Calculated properties

According to HSE06, TlPdSb₂O₈ [Immm] has a theoretical electronic band gap of 1.9 eV.
At the HSE06 level, BeSiN2 [Pmc21] shows a theoretical electronic band gap of 6.4 eV.
At the HSE06 level, Li₂TiS₃ [Immm] shows a theoretical electronic band gap of 0.7 eV.
At the HSE06 level, CsAgCl₃ [I4/mmm] shows a theoretical electronic band gap of 0.0 eV.
According to r2SCAN+U, BaCo₄InO₇ [F4̄3m] has a theoretical electronic band gap of 0.0 eV.
At the HSE06 level, Tl₃(SeO₄)F [P4̄3m] shows a theoretical electronic band gap of 3.7 eV.
According to r2SCAN, Fe₆NiPd [R3̄m] has a theoretical electronic band gap of 0.0 eV.
At the r2SCAN level, BaMnPdAs₂ [P4/mmm] shows a theoretical electronic band gap of 0.0 eV.
At the HSE06 level, SrCaGe [Pnma] shows a theoretical electronic band gap of 0.9 eV.
According to HSE06, Na₂TlInTe₄ [I4̄] has a theoretical electronic band gap of 1.6 eV.
According to HSE06, Sr₂CuAuAs₂ [Pmm2] has a theoretical electronic band gap of 0.0 eV.
At the HSE06 level, La₂Ti₂O₅Se₂ [I4/mmm] shows a theoretical electronic band gap of 1.3 eV.